Computed values

monoclinic S1 Se1 Zr1 (space group No. 10) was studied in HSE06+D3, where its computed min. direct gap equals 1.412 eV.

Within PET-OMat-S (machine-learned potential), orthorhombic Pd1 Ta4 (space group No. 69) is found to have a GH of 55.40 GPa, a VRH Young's modulus of 151.5 GPa, a Poisson's ratio (Hill) of 0.367, an isotropic aggregate VP of 4.106 km s⁻¹, a shear sound speed (polycrystalline) of 1.879 km s⁻¹ and a θD^el of 242.5 K.